## baddeleyite (ZrO₂), substitutional Li on the Zr site, most stable configuration of each charge state
DD-r2SCAN results
remark: not checked against measurements
defect relaxation volume in charge state -3 at E_F = E_VBM: 6.9 Å^3
relaxation volume in charge state -3 with the Fermi level at the conduction band minimum: 5.9 Å^3
formation energy shift per percent of tensile biaxial (001) strain, q = -3, at E_F = E_V: -156 meV/%
formation energy change per unit tensile strain under [100] uniaxial stress, q = -3, E_F at the valence band maximum: -148 meV/%

## cubic Y2O3 (Ia-3), N on O's site next to a vacancy of O, in its lowest form at each charge
DD-r2SCAN results
remark: not checked against measurements
relaxation volume in charge state 0: 3.7 Å^3

## diamond cubic Si (Fd-3m), interstitial Sc, in its lowest form at each charge
DD-r2SCAN results
defect relaxation volume in charge state +3 at E_F = E_VBM: 18.0 Å^3
relaxation volume in charge state +3 with the Fermi level at the conduction band minimum: 9.9 Å^3
formation energy shift per percent of tensile biaxial (001) strain, q = +3, at E_F = E_V: -141 meV/%
formation energy change per unit tensile strain under [110] uniaxial stress, q = +3, E_F at the valence band maximum: -66 meV/%

## zincblende GaP, P vacancy, most stable configuration of each charge state
DFT-HSE06 results
remark: not checked against measurements
defect relaxation volume in charge state -1 at E_F = E_VBM: -20.6 Å^3
relaxation volume in charge state -1 with the Fermi level at the conduction band minimum: -17.4 Å^3
biaxial strain coefficient of the defect formation energy ((001) plane, tensile positive), lowest value over all orientations, charge state -1, Fermi energy at the valence-band edge: 31 meV/%
(dE_f/dε_∥)_max over orientations, (001) biaxial strain, tension positive, q = -1, E_F = E_VBM: 324 meV/%
strain derivative of the defect formation energy for uniaxial stress along [110] (tensile strain positive), charge state -1, E_F at the VBM, minimum over defect orientations: 15 meV/%
maximum strain derivative of the defect formation energy over orientations, uniaxial tension along [110], charge state -1, Fermi level at the VBM: 158 meV/%